* Ge, Cr substitutional, charge state -1, 3 unpaired electrons, free-carrier scattering neglected, defect concentration 1 × 10²⁰ cm⁻³: r²SCAN + T-matrix and Boltzmann transport (remark: this method missed its lab check on dopants that give free carriers; leaves out scattering by the defect's spin or reorientation) lattice thermal conductivity at 300 K (free paths limited by boundaries to 20 nm) 6.51 W/(m K), lattice thermal conductivity at 300 K (free paths limited by boundaries to 100 nm) 11.5 W/(m K), lattice thermal conductivity at 300 K (free paths limited by boundaries to 1000 nm) 15.9 W/(m K)
* InP, Hf-for-In substitution, 1E20 defects/cc, defect charge +1, free-carrier scattering off: PBEsol (partly with r²SCAN force constants) + T-matrix and Boltzmann transport (remark: the same calculation in r2SCAN missed its lab check on dopants that give free carriers; the defect's scattering is probably a little low) lattice thermal conductivity at 300 K (with only the defect's force-constant change) 25.3 W/(m K)
* α-Al2O3 (space group R-3c, No. 167), K-for-Al substitution, charge state -2, off-center K, free-carrier scattering neglected, defect concentration 1×10²⁰ cm⁻³: r²SCAN + T-matrix and Boltzmann transport (remark: this method missed its lab check on dopants that give free carriers; the defect's scattering is probably a little low) lattice thermal conductivity at 300 K (perpendicular to c) 29.3 W/(m K), lattice thermal conductivity at 300 K (along c) 29.9 W/(m K)
* corundum-type Ga2O3, Hf-for-Ga substitution, defects of charge +1 at 1×10²⁰ cm⁻³, no scattering by free electrons or holes, mean over crystal directions: HSE06 (partly with r²SCAN force constants) + T-matrix and Boltzmann transport (remark: the same calculation in r2SCAN missed its lab check on dopants that give free carriers; the defect's scattering is probably a little low) lattice thermal conductivity at 300 K (with only the defect's force-constant change) 14.1 W/(m K)